CrCo4Al5 in P4/mmm / r²SCAN / net magnetic moment μ 0.00 μ_B/atom
La2Pt5Ga3 in Ibam / r²SCAN / computed Eg 0.00 eV
Cu2GaTeSe2 in Cc / r²SCAN / mean atomic volume 22.9 A^3/atom
Mg5Au4Ga in P4/mmm / r²SCAN / L* 95 / color coordinate a* -1 / CIELAB b* 2 / C* (CIELAB color) 2